First-principles data

## SiOCH, modeled as methylated amorphous SiO₂ with 2.8 Si-CH₃ and 1.4 OH per nm², reaction [C4H12NSi]* + Ru(cymene)(chd) → [C4H12NSi]Ru(cymene)* + chd (Ru(cymene)(chd) = (1,3-cyclohexadiene)(p-cymene)ruthenium) at a full inhibitor layer of bis(dimethylamino)dimethylsilane (bound by SiMe2(NMe2)2 + H* → SiC4H12N* + C2H7N; 0.7 per nm²), A = 1.45 nm², P = 10 Pa
transition-state theory on optB88-vdW//r2SCAN+rVV10 results
remark: not checked against measurements; from a constrained structure, not a true saddle; one patch of a glass that a learned potential made; the products lie above the transition state; the slab may have a lower form; the top may be a constrained point on the way into the layer; with estimated vibrations
log10(k/s⁻¹) from the adsorbed state at 250 °C: -10.6

## amorphous Al₂O₃ with 7.2 OH/nm², reaction MoO2Br2 → MoO2Br* + Br*, A = 1.11 nm², P = 10 Pa
transition-state theory on optB88-vdW//r2SCAN+rVV10 results
remark: r2SCAN+rVV10 missed its lab check on sticking probabilities; includes a surface proton's move; one patch of a glass that a learned potential made; other bonds change too; the slab has a lower form; with estimated vibrations
log10(k/s⁻¹) from the adsorbed state at 250 °C: 1.7

## bare Ru(0001), reaction Hf(NMe2)4 → Hf(NMe2)3* + NMe2* (Hf(NMe2)4 = tetrakis(dimethylamido)hafnium) at a full inhibitor layer of C6H6 (bound by C6H6 → C6H6*; 2.5 per nm²), 1.57 nm² cell, gas at 10 Pa
transition-state theory on rev-vdW-DF2//r2SCAN+rVV10 results
remark: not checked against measurements; from a constrained structure, not a true saddle; includes a rearrangement of the surface; the inhibitors move aside, over an unknown barrier; with estimated vibrations
log10(k/s⁻¹) from the adsorbed state at 250 °C: -7.5

## amorphous Si₃N₄ with surface densities of 4.3 NH₂ and 4.3 NH per nm², reaction N-[C2H6ClSi]* + Hf(NMe2)4 → N-Hf(NMe2)3* + [C2H6ClSi]NMe2 (Hf(NMe2)4 = tetrakis(dimethylamido)hafnium) at a full inhibitor layer of dichlorodimethylsilane (bound by SiMe2Cl2 + H* → SiC2H6Cl* + HCl; 2.6 per nm²), A = 1.16 nm², P = 10 Pa
transition-state theory on rev-vdW-DF2//r2SCAN+rVV10 results
remark: not checked against measurements; from a constrained structure, not a true saddle; its edge-sharing tetrahedra may be unusually reactive; one patch of a glass that a learned potential made; the slab has a lower form; with estimated vibrations
log10(k/s⁻¹) from the adsorbed state at 250 °C: -36.7

## amorphous HfO₂ with 6.7 OH/nm², reaction [C4H9O3P]H* + MoCl5 → [C4H9O3P]MoCl4* + HCl at a full inhibitor layer of butylphosphonic acid (bound by BuPO3H2 + OH* → PC4H10O3* + H2O; 3.3 per nm²), less one molecule per cell,, A = 1.19 nm², P = 10 Pa
transition-state theory on HSE06-D3(BJ)//r2SCAN+rVV10 results
remark: not checked against measurements; from a constrained structure, not a true saddle; one patch of a glass that a learned potential made; the true top may be higher; with estimated vibrations
log10(k/s⁻¹) from the adsorbed state at 400 °C: -0.6

## bare W(110), reaction MoO2Cl2 → MoO2Cl* + Cl* at a full inhibitor layer of butanal (bound by butanal → C4H7O* + ½ H2; 4.0 per nm²), 1.48 nm² cell, gas at 10 Pa
transition-state theory on rev-vdW-DF2//r2SCAN+rVV10 results
remark: not checked against measurements; with estimated vibrations
log10(k/s⁻¹) from the adsorbed state at 400 °C: 5.7